Simulation summary

Crystal & System & Method & Remark & Result \\
\hline
unsupported 6-cation-layer (001) slab cleaved from ferroelectric o-Hf$_{0.5}$Zr$_{0.5}$O$_2$ (Pca21) & polar axis c, Hf and Zr in alternate planes, at +1.5% biaxial strain, bare, faces named by its polarization as cut & r2SCAN+rVV10 & not checked against measurements; the film left that phase as it relaxed, and what it became depends on the search & ECoN in cation layer 1 (numbered from the positive face of the polarization) 5.2; ECoN in cation layer 2 (numbered from the positive face of the polarization) 6.7; ECoN in cation layer 3 (numbered from the positive face of the polarization) 6.7; ECoN in cation layer 4 (numbered from the positive face of the polarization) 6.7; ECoN in cation layer 5 (numbered from the positive face of the polarization) 6.7; ECoN in cation layer 6 (numbered from the positive face of the polarization) 5.2 \\
free-standing (-111) slab of monoclinic (P21/c) ZrO$_2$ with 5 cation layers & with 1 × (O replaced by 2 Cl) on each face per 44 Å² cell & r2SCAN+rVV10 & not checked against measurements & CN_eff (cation layer 1 from the surface, two-face average) 6.4; CN_eff (cation layer 2 from the surface, two-face average) 6.8; CN_eff (cation layer 3 from the surface, two-face average) 6.7 \\
β-Ga$_2$O$_3$ film (C2/m phase, (010) orientation, free-standing, 10 cation layers) & indexed on a 12.2 × 3.0 × 5.8 Å cell, with 2 H2O taken up on each face per 69 Å² cell & r2SCAN+rVV10 & not checked against measurements & CN_eff (cation layer 1 from the surface, two-face average) 4.1; CN_eff (cation layer 2 from the surface, two-face average) 4.4; CN_eff (cation layer 3 from the surface, two-face average) 4.9; CN_eff (cation layer 4 from the surface, two-face average) 4.9; CN_eff (cation layer 5 from the surface, two-face average) 4.9 \\
freestanding (110)-oriented film of TiO$_2$ in the α-PbO$_2$ structure (Pbcn, 3 cation layers thick) & indexed on a 4.5 × 5.5 × 4.9 Å cell, bare & r2SCAN+rVV10 & not checked against measurements & CN_eff (cation layer 1 from the surface, two-face average) 5.1; CN_eff (cation layer 2 from the surface, two-face average) 5.8 \\
unsupported 8-cation-layer (011) slab cleaved from ferroelectric o-HfO$_2$ (Pca21) & polar axis c, with 3 H2O taken up on each face per 37 Å² cell & r2SCAN+rVV10 & not checked against measurements & ECoN in cation layer 1 (numbered from the positive face of the polarization) 6.6; ECoN in cation layer 2 (numbered from the positive face of the polarization) 6.8; ECoN in cation layer 3 (numbered from the positive face of the polarization) 6.6; ECoN in cation layer 4 (numbered from the positive face of the polarization) 6.5; ECoN in cation layer 5 (numbered from the positive face of the polarization) 6.5; ECoN in cation layer 6 (numbered from the positive face of the polarization) 6.6 \\
freestanding MgO thin film with (110) surfaces and 9 cation layers derived from the Fm-3m rocksalt structure & bare & r2SCAN+rVV10 & not checked against measurements & CN_eff (cation layer 1 from the surface, two-face average) 3.9; CN_eff (cation layer 2 from the surface, two-face average) 5.9; CN_eff (cation layer 3 from the surface, two-face average) 6.0; CN_eff (cation layer 4 from the surface, two-face average) 6.0; CN_eff (cation layer 5 from the surface, two-face average) 6.0 \\
substrate-free film with 6 layers of cations cut parallel to (100) from a theta-phase Al$_2$O$_3$ crystal (C2/m) & indexed on a 11.8 × 2.9 × 5.6 Å cell, 2×1 cell, with 5 H2O taken up on each face per 33 Å² cell & r2SCAN+rVV10 & not checked against measurements; some molecules are loosely bound and turn easily; sensitive to the arrangement of H & cation layer 1 effective coordination number (layers numbered from the higher-vacuum-level side) 4.9; cation layer 2 effective coordination number (layers numbered from the higher-vacuum-level side) 4.9; cation layer 3 effective coordination number (layers numbered from the higher-vacuum-level side) 4.9; cation layer 4 effective coordination number (layers numbered from the higher-vacuum-level side) 4.9; cation layer 5 effective coordination number (layers numbered from the higher-vacuum-level side) 4.9; cation layer 6 effective coordination number (layers numbered from the higher-vacuum-level side) 4.9 \\
wurtzite ZnO (11-20) slab model (space group P63mc, 14 cation layers, no substrate) & bare & r2SCAN+rVV10 & not checked against measurements & CN_eff (cation layer 1 from the surface, two-face average) 3.0; CN_eff (cation layer 2 from the surface, two-face average) 4.0; CN_eff (cation layer 3 from the surface, two-face average) 4.0; CN_eff (cation layer 4 from the surface, two-face average) 4.0; CN_eff (cation layer 5 from the surface, two-face average) 4.0; CN_eff (cation layer 6 from the surface, two-face average) 4.0 \\
freestanding (100)-oriented film of SnO$_2$ in the α-PbO$_2$ structure (Pbcn, 6 cation layers thick) & indexed on a 4.7 × 5.7 × 5.2 Å cell, with 2 HF taken up on each face per 30 Å² cell & r2SCAN+rVV10 & not checked against measurements & CN_eff (cation layer 1 from the surface, two-face average) 5.8; CN_eff (cation layer 2 from the surface, two-face average) 6.0; CN_eff (cation layer 3 from the surface, two-face average) 6.0 \\